At the r2SCAN+U level, Co3(AsO4)2 in P21/c shows a calculated density of 5.16 g/cm³ and an E_hull (compound itself excluded from the hull) of -22 meV per atom. In experiments on it, the density is 5.2 g/cm³ (single crystal, X-ray density, X-ray diffraction). According to r2SCAN, ZrMnAl in Amm2, No. 38 has a calculated density of 5.55 g/cm³, an E_hull (compound itself excluded from the hull) of 31 meV per atom, a cohesive energy of 4.59 eV atom⁻¹ and a density of states at the Fermi level of 0.56 per eV per atom. According to r2SCAN, Ti3CuGa2 in Cmmm has a calculated density of 6.31 g/cm³, an E_hull (compound itself excluded from the hull) of 23 meV per atom, a cohesive energy of 4.34 eV atom⁻¹ and a density of states at the Fermi level of 0.44 per eV per atom. According to r2SCAN, LaNiIrO6 in P1, No. 1 has a calculated density of 7.20 g/cm³, an E_hull (compound itself excluded from the hull) of 191 meV per atom, a cohesive energy of 5.17 eV atom⁻¹ and a density of states at the Fermi level of 0.57 per eV per atom.